DFT results

With binary-encounter-Bethe (BEB) theory on Hartree-Fock orbitals with an ωB97M-V threshold, we obtain for gaseous RhH(CO)3 (name: tricarbonylhydridorhodium) (remark: not checked against measurements; Hartree-Fock's electronic state may differ from DFT's) a total electron-impact ionization cross section at 10 eV of 0.202 Å², a total electron-impact ionization cross section at 12 eV of 0.581 Å², a total electron-impact ionization cross section at 15 eV of 1.71 Å², a total electron-impact ionization cross section at 20 eV of 3.67 Å², a total electron-impact ionization cross section at 30 eV of 7.72 Å² and a total electron-impact ionization cross section at 50 eV of 11.6 Å².
With rev-vdW-DF2, we obtain for the band of the Si-O stretch of OH bonded to Si (the lower in wavenumber of 2 such; 2 modes per cell) on amorphous Si2N2O with 1.7 NH2, 3.4 OH and 3.4 NH per nm² (1.2 nm² cell) (remark: such values missed their lab check in r2SCAN+rVV10; one small patch, and a learned potential made the glass) a harmonic wavenumber (intensity-weighted mean) of 861 cm-1.
With optB88-vdW//rev-vdW-DF2, we obtain for surface dissociation of HI* to H* + I* on Ru(0001) precovered by iodine (5.9 atoms nm⁻²) (1.02 nm² of surface per periodic cell) (remark: the same calculation in rev-vdW-DF2 missed its lab check on clean surfaces' barriers; the clean surface's value is doubtful; the saddle is mainly another motion than the bond's breaking) an energy of the transition state less that on the clean surface, both relative to the gas of 0.23 eV.
With transition-state theory on rev-vdW-DF2//r²SCAN+rVV10, we obtain for pentakis(dimethylamido)tantalum adsorbed on a full inhibitor layer of aniline (bound by aniline → C6H6N* + ½ H2; 2.0 per nm²) on W (110), bare (A = 1.48 nm², P = 10 Pa) (remark: not checked against measurements; with estimated vibrations) a log10 of the equilibrium fractional coverage by the intact molecule, ignoring reactions (250 °C) of -7.5.